Compound; Case; Method; Remark; Stable charge state across the a-Si3N4 band gap [e]
Hf-for-Si substitution near the SiO2/Si3N4 interface; 1.3 Å into the amorphous SiO2 from interface 2, at a site bonded to 1 N + 3 O; HISS; "one site in one model; shallow levels aren't counted"; 0.00